First-principles data

- α-cristobalite SiO2(101) with 4.9 single silanols per nm², band of the O-H stretch of hydrogen-bonded OH bonded to Si (the higher in wavenumber of 2 such; one mode per cell) at the reacting site before the step O-Mo(NMe2)3* → O-MoH(NMe2)2* + MeN=CH2 (earlier: Mo(NMe2)4 binds at O-H and loses NMe2 as HNMe2), 1.6 nm² cell: r²SCAN+rVV10 (remark: such values missed their lab check in r2SCAN+rVV10; rough for a hydrogen-bonded group) anharmonic vibrational frequency in the Morse approximation 3323 cm^-1